Computed values

| compound | symmetry | theory | index of refraction at 589 nm for light polarized 28° from the c-axis | nb(589 nm) | refractive index n at 50° from [100] (λ = 589 nm) |
|---|---|---|---|---|---|
| SrCoNbO5 | C2/c | r²SCAN+U shifted to the HSE06 gap | 2.18 | 2.28 | 2.28 |